{"formula": "complex of Nb(C2H5)I4 with Zn(C2H5)I formed when NbI5 and Zn(C2H5)2 exchange ligands in the gas phase", "case": "singlet state", "xc": "ωB97M-V//ωB97X-D3(BJ)", "remark": "not checked against measurements", "ΔH_298 with respect to the isolated reactants [kJ/mol]": -136.2}
{"formula": "2H-AlN", "case": "Hg(Al) center, M_tot = 1 μ_B at q = 0, M_tot = 0 μ_B at q = -1", "xc": "HISS", "remark": "such values missed their lab check", "vertical luminescence energy for conduction-band electron capture, initial defect charge 0 [eV]": 4.32, "vertical optical ionization energy, electron to the conduction band, initial charge state -1 [eV]": 5.68, "vertical luminescence energy for valence-band hole capture, initial defect charge -1 [eV]": 0.94, "Franck-Condon photoionization energy for hole release from charge 0 [eV]": 2.30}
{"formula": "CH3CH2CH2C* → CH3CH2CHC* + H* on Co/Si-terminated CoSi(100)", "xc": "rev-vdW-DF2", "remark": "not checked against measurements", "ΔE_rxn (species adsorbed separately) [eV]": 0.38}
{"formula": "aqueous cleavage of the Si-Si bond of SiH2-SiH2 in the ring SiH2(SiH2)3 (a cluster model of amorphous silicon) by F⁻", "case": "1 M etchant, 3 more waters treated explicitly, associative channel", "xc": "ωB97M-V/SMD//B3LYP-D4", "remark": "this method missed its lab check; no saddle was found, so a constrained structure stands in for it", "electronic energy of the third transition state (formation of the Si–O bond) with respect to the isolated reactants [kJ/mol]": -24.8}
{"formula": "clean Ru(0001) surface", "case": "surface Ru atom (bonded to 9 Ru, and to C and W of the adsorbate; level with the adsorbate-free surface's top heavy atom) beside intact adsorbed W(CO)6, coverage 0.99 × 10¹⁴ cm⁻²", "xc": "r²SCAN ΔSCF on r²SCAN+rVV10 geometries", "remark": "its lab check passed, but had no case like this; at best metastable, as a reacted form is lower", "binding energy of the Ru 3d5/2 photoemission line (zero at the Fermi level, calibrated using one measured line) [eV]": 279.68, "Ru 3d5/2 binding energy shift relative to the substrate peak [eV]": -0.32, "initial-state contribution to the substrate-referenced ruthenium 3d5/2 binding-energy shift [eV]": -0.40, "relaxation contribution to the Ru 3d5/2 chemical shift with respect to the substrate peak [eV]": 0.08}
{"formula": "gas-phase reaction GeMe3(NEtMe) → GeMe3 + NEtMe", "xc": "PBE0-D3(BJ)", "length of the Ge-N bond to the dissociating ligand before dissociation [Å]": 1.849, "sum of Wiberg-Mayer bond orders to the leaving ligand": 0.84, "relaxed bond force constant k_relaxed for the bond that dissociates [N/m]": 307, "q_Bader(leaving ligand) in the reactant [e]": -0.56, "electronic bond dissociation energy without fragment relaxation [kJ/mol]": 321}
{"formula": "reaction of the F⁻ anion with the silicon nitride model compound Si(NHSiH3)(NH2)2-NH2 to break the Si–N bond under aqueous conditions", "case": "1 M etchant, 3 more waters treated explicitly, associative channel", "xc": "r²SCAN-D4/SMD//B3LYP-D4", "remark": "this method missed its lab check; ωB97M-V's Si-N barriers are far below those from measured etch rates", "ΔG‡(25 °C, largest rise from reactants or any earlier minimum) [kJ/mol]": 63.0, "decadic logarithm of the Eyring–Polanyi rate per bond in s⁻¹ at 25 °C with etchant at 1 mol dm⁻³": 1.8}
{"formula": "reaction Al(acac)(CH3)* → Al(CH3)* + acac* on Mo(110)", "case": "acac: acetylacetonate", "xc": "RPBE//rev-vdW-DF2", "remark": "this method puts whole depositions too far uphill", "ΔE_rxn (species adsorbed separately) [eV]": 0.10}
{"formula": "HF + Ga(OH)2(OGaF2(H2O))(H2O) = GaF3(H2O) + Ga(OH)3(H2O) (aqueous, left to right)", "case": "1 mol dm⁻³ in pure water, undissociated forms, no explicit solvent", "xc": "r²SCAN-D4/SMD//B3LYP-D4", "remark": "checked against only a few measurements; the continuum hydrates HF too weakly", "reaction free energy at 25 °C [kJ/mol]": 7.3}
{"formula": "HNMe2 adsorbed on a free monolayer of WS2", "case": "adsorbed as the whole molecule, 0.72 per square nanometre", "xc": "rev-vdW-DF2//r²SCAN+rVV10", "remark": "not checked against measurements", "E_slab+ads − E_slab − E_ads,free [eV]": -0.37}
{"formula": "low-density non-crystalline InGaZnO4 (mass density 5.24 g/cm³)", "case": "O atom (bonded to 2 In and 1 Ga; 2.94 Å from the defect) at an O vacancy holding two H (charge 0; as two H on metals; the missing O was bonded to 2 In and 2 Zn; nearest metals In at 1.9 Å, In at 2.2 Å, Zn at 2.3 Å, Zn at 2.3 Å and Ga at 3.4 Å)", "xc": "LAK on r²SCAN geometries", "remark": "such values missed their lab check; a learned potential made the glass", "¹⁷O C_Q [MHz]": 4.55}
{"formula": "amorphous indium-gallium oxide (1:5 In:Ga)", "case": "O atom (of a hydroxyl; neighbours Ga at 2.00 Å (which has 4 O), In at 2.05 Å (6 O); H at 0.979 Å; 0.98 Å from the defect) at interstitial H (charge -1; as a hydroxyl; nearest metals Ga at 2.5 Å, In at 2.6 Å, Ga at 2.7 Å, Ga at 3.0 Å and Ga at 3.1 Å)", "xc": "HSE06 on r²SCAN geometries", "remark": "such values missed their lab check; a learned potential made the glass; metals trap two of the electrons, and in HSE06 such forms are almost never as stable as charge +1; the sign means little, as η is near 1", "¹⁷O C_Q [MHz]": 6.23, "EFG asymmetry parameter η": 0.97}
{"formula": "amorphous In-Ga-Zn oxide (In:Ga:Zn = 1:3:2)", "case": "Zn atom (neighbours O at 1.88, 2.02 and 2.27 Å; H at 1.57 Å; nearest metal Zn at 3.11 Å; 1.57 Å from the defect) at an O vacancy holding two H (charge 0; as two H on metals; the missing O was bonded to 1 Ga and 3 Zn; nearest metals Ga at 1.8 Å, Zn at 2.0 Å, Zn at 2.2 Å, Zn at 2.2 Å and Ga at 3.0 Å)", "xc": "LAK on r²SCAN geometries", "remark": "such values missed their lab check; a learned potential made the glass; the sign means little, as η is near 1", "⁶⁷Zn quadrupole coupling constant (C_Q) [MHz]": 38.8, "EFG asymmetry parameter η": 0.88}
{"formula": "gaseous ZrCl3(Me-amd)⁻", "case": "doublet, anion of: trichloro(N,N'-dimethylacetamidinato)zirconium", "xc": "ωB97X-D3(BJ)", "highest Hirshfeld spin population among the chlorine atoms": 0.05, "Hirshfeld spin population on the N,N'-dimethylacetamidinato ligand": 0.12}
{"formula": "beta-Si3N4", "case": "nearest-neighbor C(Si)–O(N) pair, charge -2, spin 1/2, on the N site with 3 Si at a mean 1.74 Å, about C1 symmetry, nucleus: N with 1 C at 1.46 Å and 2 Si at 1.74 Å, 1.46 Å from the atom with the most spin", "xc": "r²SCAN on HSE06 geometries", "¹⁴N nuclear quadrupole coupling constant [MHz]": -3.07, "spin density integrated over the atom's Voronoi cell [electrons]": 0.072}
{"formula": "YAG (Y3Al5O12)", "sg": "Ia-3d", "case": "W on Y's site", "xc": "HSE", "remark": "spin-orbit coupling matters here, and is left out; less sure for a partly filled d or f shell; the carriers may be the host's own; a charge may not be stable; the host's gap may be too narrow", "E(0/-1) - E_VBM [eV]": 5.94, "E_CBM - E(0/-1) [eV]": 0.35}
{"formula": "one Cu atom on free-standing monolayer 1H-TaS2 with two S vacancies, one in each face and as close as they can be", "xc": "RPBE on rev-vdW-DF2 geometries", "remark": "not checked against measurements", "through-sheet diffusion barrier from where the atom lands [eV]": 1.21}
{"formula": "α-AlF3(01-12) (CN = 5 site)", "case": "reaction Al* + 3 F* → Al vacancy + AlF3(g) at a top Al atom (originally bonded to 5 F), surface area of 1.92 nm² per cell", "xc": "r²SCAN+rVV10", "remark": "not checked against measurements", "energy change on desorption of the etch product [eV]": 5.70}
{"formula": "formation of adsorbed EtCp and SiH from adsorbed cyclo[C(CH2CH3)(SiH)CHCHCHCH] on nickel-terminated delta-Ni2Si(100) (axis convention b < a < c)", "xc": "RPBE//rev-vdW-DF2", "remark": "not checked against measurements", "ΔE_rxn (species adsorbed separately) [eV]": -0.16}
{"formula": "the aqueous cleavage of the Si-N bond of Si(NH2)2-NH in the ring Si(NH2)2NH(SiH2NH)2 (a cluster model of silicon nitride) by H3PO4", "case": "3 further explicit waters, etchant at 1 mol/L, associative path", "xc": "ωB97M-V/SMD//B3LYP-D4", "remark": "this method missed its lab check", "Gibbs free energy of the reactant complex relative to the separated reactants at 25 °C [kJ/mol]": -7.1, "G(TS1) − G(separated reactants) for Si–O formation at 25 °C [kJ/mol]": 6.7, "Gibbs free energy of the first intermediate (adduct) relative to the separated reactants at 25 °C [kJ/mol]": -15.3, "Gibbs energy ΔG of the 2nd intermediate (addition complex) relative to the infinitely separated reactants at 25 °C [kJ/mol]": -41.1, "ΔG(separated reactants → Si-N cleavage TS3) at 25 °C [kJ/mol]": -29.7, "Gibbs free energy of the product complex relative to the separated reactants at 25 °C [kJ/mol]": -92.3}
{"formula": "Mo(NH2)Cl5* decomposition to Mo(NH2)Cl4* + Cl* over Mo/N-terminated β-Mo2N(001)", "xc": "optB88-vdW//rev-vdW-DF2", "remark": "this method puts whole depositions too far uphill", "ΔE_rxn (species adsorbed separately) [eV]": -2.94}
{"formula": "solid Ti(C7H7)(C5H4Me) (C7H7 has SMILES C1=CC=C[CH-]C=C1)", "case": "molecular crystal, space group P21/c, 4 formula units per primitive cell, hypothetical packing copied from the Zr analogue", "xc": "rev-vdW-DF2", "crystal density [g/cc]": 1.439, "lattice constant along the unique axis [Å]": 7.907, "lowest zone-center optical phonon frequency [cm⁻¹]": 20}
{"formula": "the reaction Al(N(CH3)2)(Cp)* → Al(N(CH3)2)* + (Cp)* on Al-terminated θ-CuAl2(001)", "xc": "rev-vdW-DF2", "breaking Al-C bond distance at the TS [Å]": 2.63, "rigid-slab imaginary frequency at the first-order saddle point, given as a positive number [cm⁻¹]": 24, "q_Bader(ads) at the TS [e]": -0.71, "ZPE correction to the forward barrier [eV]": -0.03}
{"formula": "gas-phase ligand-exchange reaction SiHCl3 + Al(C2H5)3 → SiHCl2CH2CH3 + Al(C2H5)2Cl", "xc": "ωB97M-V//ωB97X-D3(BJ)", "remark": "not checked against measurements", "enthalpy barrier at 298 K with respect to the free reactants on the singlet potential energy surface [kJ/mol]": 48.8}
{"formula": "the reaction Al(CH2CHCH2)(N(CH3)2)* → Al(CH2CHCH2)* + N(CH3)2* on Al/Co-terminated CoAl(110)", "xc": "harmonic transition-state theory on rev-vdW-DF2", "remark": "this method missed its lab check on barriers", "log10 k_fwd (s⁻¹) at 200 °C": 4.3, "log10 k_fwd (s⁻¹) at 300 °C": 5.9, "log10 k_fwd (s⁻¹) at 400 °C": 7.0, "log10 k_b (s⁻¹ per site, unit coverages) at 300 °C": 7.8}
{"formula": "hydroxylated m-ZrO2(-111) with 4.5 bridging OH/nm²", "case": "reaction O-H* + Si(nPr)(OMe)3 → O-Si(nPr)(OMe)2* + MeOH (Si(nPr)(OMe)3 = trimethoxy(propyl)silane), A = 1.33 nm² per cell", "xc": "r²SCAN+rVV10", "remark": "this method missed its lab check on barriers; includes a rearrangement of the surface", "activation barrier from the adsorbed state [eV]": 0.53}
{"formula": "surface decomposition of SiH3I* to SiH3* + I* on the Si termination of TaSi2(10-12)", "xc": "harmonic transition-state theory on r²SCAN+rVV10//rev-vdW-DF2", "remark": "the same calculation in rev-vdW-DF2 missed its lab check on barriers; the surface itself rearranges; it probably has a faster way to split; the saddle is mainly another motion than the bond's breaking", "log10 k_b (s⁻¹ per site, unit coverages) at 300 °C": -1.4}
{"formula": "Si(OH)(OtBu)3 adsorbed on hydroxylated α-Al2O3(0001), with 15.3 bridging OH per nm²", "case": "adsorbed as the whole molecule, 0.73 per square nanometre", "xc": "r²SCAN+rVV10", "adsorption-induced deformation energy of the surface [eV]": 0.11, "adsorbate deformation energy [eV]": 0.19, "interaction energy between the distorted adsorbate and distorted surface [eV]": -1.82, "E_c^nl contribution to E_ads [eV]": -0.72}
{"formula": "Si", "sg": "Fd-3m", "case": "Tl on Si's site at the intrinsic stacking fault on (111), charge -1", "xc": "r²SCAN (VASP)", "remark": "not checked against measurements", "ΔE_seg (site adjacent to the fault plane, nearest position, negative = segregation favored) [eV]": -0.120}
{"formula": "water-solvated [RuF3(OH)(H2O)2] complex", "case": "octahedral, spin multiplicity 3", "xc": "ωB97M-V/SMD//B3LYP-D4 with 12 explicit outer waters", "summed IAO partial charge of the outer waters [e]": 0.23}
{"formula": "substrate-free Hf0.5Zr0.5O2 film with a thickness of 8 cation layers, cut parallel to the (011) plane of the polar Pca21 crystal", "case": "polar c axis, alternating Hf and Zr planes, 1 O per 37 Å² cell on each surface replaced by 2 Cl apiece, surfaces labeled by the as-cut polarization", "xc": "r²SCAN+rVV10", "remark": "not checked against measurements; the film left that phase as it relaxed, and what it became depends on the search", "avg. bond length (cation layer no. 1 from the +P surface) [Å]": 2.153, "avg. bond length (cation layer no. 2 from the +P surface) [Å]": 2.174, "avg. bond length (cation layer no. 3 from the +P surface) [Å]": 2.139, "avg. bond length (cation layer no. 4 from the +P surface) [Å]": 2.144, "avg. bond length (cation layer no. 5 from the +P surface) [Å]": 2.139, "avg. bond length (cation layer no. 6 from the +P surface) [Å]": 2.145}
{"formula": "GaAl7N8", "sg": "Cm", "case": "Co(i) center, alloy with ordered site occupancies", "xc": "r²SCAN with HSE06 band edges", "remark": "a lower state may be missing; less sure for a partly filled d or f shell; an unsure finite-size correction; the host's gap may be too narrow", "E(+3/+2) - E_VBM [eV]": 0.82, "E_CBM - E(+3/+2) [eV]": 4.41}